Crystal; Symmetry; Case; Functional; Result
MgBeZn2Te4; R3m; -; HSE06 hybrid DFT; calculated minimum direct band gap 2.593 eV
InSb; Cmcm; (010) plane strained biaxially by +3.6%, remaining dimensions unchanged; r2SCAN meta-GGA; "density of electronic states g(E) within roughly 0.4 eV on either side of the Fermi level 0.413 states/eV per atom; energy difference ΔE with respect to the unstrained lattice 18.70 meV atom⁻¹; average in-plane stress (tensile positive) 2.533 GPa"